First-principles data

r2SCAN meta-GGA gives PrPdSb in P63/mmc an absolute value of eQV_zz/h at the antimony nucleus of 103 MHz and a highest nuclear quadrupole resonance frequency of antimony of 31.0 MHz.

r2SCAN meta-GGA predicts that CsSc(CO3)2 in C2/c has an absolute value of eQV_zz/h at the scandium nucleus of 12.8 MHz, a highest nuclear quadrupole resonance frequency of scandium of 2.74 MHz, an electric field gradient (EFG) V_zz at carbon nuclei of 2.78 ×10²¹ V/m² and a η_Q(C) of 0.08.

r2SCAN meta-GGA gives Nb2V3Ir in P63/mmc an absolute value of eQV_zz/h at the vanadium nucleus of 3.37 MHz and a highest nuclear quadrupole resonance frequency of vanadium of 0.645 MHz.

r2SCAN meta-GGA predicts that Mg4PdGa2 in Cmmm has an absolute value of eQV_zz/h at the gallium nucleus of 12.1 MHz and a highest nuclear quadrupole resonance frequency of gallium of 6.77 MHz.

r2SCAN+U gives CaCrO(PO4) in C2/c an absolute value of eQV_zz/h at the chromium nucleus of 59.3 MHz, a highest nuclear quadrupole resonance frequency of chromium of 29.6 MHz, an electric field gradient (EFG) V_zz at phosphorus nuclei of -0.58 ×10²¹ V/m² and a η_Q(P) of 0.91.

r2SCAN meta-GGA gives Sr2MgSn6 in P-3m1 an absolute value of eQV_zz/h at the magnesium nucleus of 3.83 MHz, a highest nuclear quadrupole resonance frequency of magnesium of 1.15 MHz, an electric field gradient (EFG) V_zz at tin nuclei of -10.6 ×10²¹ V/m² and a η_Q(Sn) of 0.91.

r2SCAN meta-GGA predicts that GdVO4 (gadolinium vanadate) in P4/nbm has an absolute value of eQV_zz/h at the vanadium nucleus of 9.28 MHz, a highest nuclear quadrupole resonance frequency of vanadium of 1.99 MHz, an electric field gradient (EFG) V_zz at oxygen nuclei of -3.93 ×10²¹ V/m², a η_Q(O) of 0.65, an absolute value of eQV_zz/h at the oxygen nucleus of 2.43 MHz and a highest nuclear quadrupole resonance frequency of oxygen of 0.683 MHz.

r2SCAN+rVV10 predicts that C7H3OClF2 in P-1 has an absolute value of eQV_zz/h at the chlorine nucleus of 59.6 MHz and a highest nuclear quadrupole resonance frequency of chlorine of 30.3 MHz.

r2SCAN+rVV10 gives TlAgB2Br8 in R-3 an absolute value of eQV_zz/h at the boron nucleus of 0.153 MHz and a highest nuclear quadrupole resonance frequency of boron of 0.076 MHz.

r2SCAN meta-GGA predicts that BaGaSn in P3m1 has an absolute value of eQV_zz/h at the gallium nucleus of 3.94 MHz, a highest nuclear quadrupole resonance frequency of gallium of 1.97 MHz, an electric field gradient (EFG) V_zz at tin nuclei of -4.90 ×10²¹ V/m² and a η_Q(Sn) of 0.00.

r2SCAN meta-GGA gives Dy4GaSbS9 in Aea2 an absolute value of eQV_zz/h at the antimony nucleus of 335 MHz and a highest nuclear quadrupole resonance frequency of antimony of 94.0 MHz.

r2SCAN+rVV10 predicts that Cs2LiGaBi2 in Ibam has an absolute value of eQV_zz/h at the lithium nucleus of 0.081 MHz, a highest nuclear quadrupole resonance frequency of lithium of 0.044 MHz, an electric field gradient (EFG) V_zz at gallium nuclei of 1.03 ×10²¹ V/m², a η_Q(Ga) of 0.04, an absolute value of eQV_zz/h at the gallium nucleus of 4.26 MHz and a highest nuclear quadrupole resonance frequency of gallium of 2.13 MHz.

r2SCAN+rVV10 predicts that ZnTiF6·6H2O in R-3 has an absolute value of eQV_zz/h at the titanium nucleus of 1.16 MHz, a highest nuclear quadrupole resonance frequency of titanium of 0.249 MHz, an electric field gradient (EFG) V_zz at oxygen nuclei of -14.6 ×10²¹ V/m², a η_Q(O) of 0.69, an absolute value of eQV_zz/h at the oxygen nucleus of 9.01 MHz and a highest nuclear quadrupole resonance frequency of oxygen of 2.51 MHz.

r2SCAN meta-GGA predicts that Mg2Pd3Sn3 in P63/mcm has an absolute value of eQV_zz/h at the palladium nucleus of 52.9 MHz, a highest nuclear quadrupole resonance frequency of palladium of 15.9 MHz, an electric field gradient (EFG) V_zz at tin nuclei of 17.8 ×10²¹ V/m² and a η_Q(Sn) of 0.57.

r2SCAN meta-GGA predicts that MgInGa4 in Immm has an absolute value of eQV_zz/h at the indium nucleus of 181 MHz, a highest nuclear quadrupole resonance frequency of indium of 29.6 MHz, an electric field gradient (EFG) V_zz at gallium nuclei of 5.50 ×10²¹ V/m², a η_Q(Ga) of 0.84, an absolute value of eQV_zz/h at the gallium nucleus of 22.7 MHz and a highest nuclear quadrupole resonance frequency of gallium of 12.6 MHz.

r2SCAN meta-GGA predicts that BaCoN3 in C2/m has an absolute value of eQV_zz/h at the cobalt nucleus of 90.9 MHz and a highest nuclear quadrupole resonance frequency of cobalt of 19.1 MHz.

r2SCAN+rVV10 predicts that C34H32Cl4CuN6O2 in P-1 has an absolute value of eQV_zz/h at the oxygen nucleus of 11.8 MHz and a highest nuclear quadrupole resonance frequency of oxygen of 3.18 MHz.

r2SCAN meta-GGA predicts that Ca2Au4InAl3 in P-4m2 has an absolute value of eQV_zz/h at the indium nucleus of 49.8 MHz and a highest nuclear quadrupole resonance frequency of indium of 8.30 MHz.

r2SCAN meta-GGA gives Ru2GeSi in P4/mmm an absolute value of eQV_zz/h at the germanium nucleus of 1.91 MHz, a highest nuclear quadrupole resonance frequency of germanium of 0.318 MHz, an electric field gradient (EFG) V_zz at silicon nuclei of 0.16 ×10²¹ V/m² and a η_Q(Si) of 0.00.

r2SCAN meta-GGA predicts that Mg2Zr2Rh3 in R-3m has an absolute value of eQV_zz/h at the zirconium nucleus of 35.2 MHz and a highest nuclear quadrupole resonance frequency of zirconium of 10.6 MHz.

r2SCAN+rVV10 predicts that C10H16Cl2N2O4 in P21/c has an absolute value of eQV_zz/h at the chlorine nucleus of 68.0 MHz and a highest nuclear quadrupole resonance frequency of chlorine of 34.1 MHz.

r2SCAN+rVV10 gives C13H8Br2O in Ccc2 an absolute value of eQV_zz/h at the bromine nucleus of 552 MHz and a highest nuclear quadrupole resonance frequency of bromine of 277 MHz.

r2SCAN meta-GGA gives NbPd2 in I4/mmm an absolute value of eQV_zz/h at the palladium nucleus of 71.0 MHz and a highest nuclear quadrupole resonance frequency of palladium of 21.3 MHz.

r2SCAN+U gives Li2CoCr2O6 in C2/m an absolute value of eQV_zz/h at the cobalt nucleus of 16.2 MHz, a highest nuclear quadrupole resonance frequency of cobalt of 3.29 MHz, an electric field gradient (EFG) V_zz at chromium nuclei of 4.41 ×10²¹ V/m², a η_Q(Cr) of 0.50, an absolute value of eQV_zz/h at the chromium nucleus of 16.0 MHz and a highest nuclear quadrupole resonance frequency of chromium of 8.33 MHz.

r2SCAN meta-GGA predicts that CaScCu2Si2 in P-3m1 has an absolute value of eQV_zz/h at the scandium nucleus of 6.77 MHz, a highest nuclear quadrupole resonance frequency of scandium of 1.45 MHz, an electric field gradient (EFG) V_zz at copper nuclei of 4.67 ×10²¹ V/m², a η_Q(Cu) of 0.00, an absolute value of eQV_zz/h at the copper nucleus of 24.9 MHz and a highest nuclear quadrupole resonance frequency of copper of 12.4 MHz.

r2SCAN meta-GGA gives Sr2Au3Zn4Bi in P-4m2 an absolute value of eQV_zz/h at the bismuth nucleus of 561 MHz and a highest nuclear quadrupole resonance frequency of bismuth of 93.5 MHz.

r2SCAN+rVV10 gives BaCd2SbP in P3m1 an absolute value of eQV_zz/h at the antimony nucleus of 28.5 MHz, a highest nuclear quadrupole resonance frequency of antimony of 8.54 MHz, an electric field gradient (EFG) V_zz at phosphorus nuclei of -2.28 ×10²¹ V/m² and a η_Q(P) of 0.00.

r2SCAN+rVV10 gives RbScSnCl6 in P312 an absolute value of eQV_zz/h at the chlorine nucleus of 10.9 MHz and a highest nuclear quadrupole resonance frequency of chlorine of 5.68 MHz.

r2SCAN meta-GGA gives Ca6VN5 in P63/mcm an absolute value of eQV_zz/h at the vanadium nucleus of 17.9 MHz and a highest nuclear quadrupole resonance frequency of vanadium of 3.84 MHz.

r2SCAN+U gives K2MnF5·H2O in P21/m an absolute value of eQV_zz/h at the oxygen nucleus of 8.38 MHz, a highest nuclear quadrupole resonance frequency of oxygen of 2.25 MHz, an electric field gradient (EFG) V_zz at hydrogen nuclei of 3.68 ×10²¹ V/m², a η_Q(H) of 0.11, an absolute value of eQV_zz/h at the hydrogen nucleus of 0.254 MHz and a highest nuclear quadrupole resonance frequency of hydrogen of 0.197 MHz.

r2SCAN meta-GGA gives Pd2InBi in P4/mmm an absolute value of eQV_zz/h at the indium nucleus of 110 MHz, a highest nuclear quadrupole resonance frequency of indium of 18.3 MHz, an electric field gradient (EFG) V_zz at bismuth nuclei of 1.17 ×10²¹ V/m², a η_Q(Bi) of 0.00, an absolute value of eQV_zz/h at the bismuth nucleus of 11.9 MHz and a highest nuclear quadrupole resonance frequency of bismuth of 1.99 MHz.

r2SCAN meta-GGA predicts that Ba2Sr2Zn3 in R-3m has an absolute value of eQV_zz/h at the strontium nucleus of 23.8 MHz and a highest nuclear quadrupole resonance frequency of strontium of 3.97 MHz.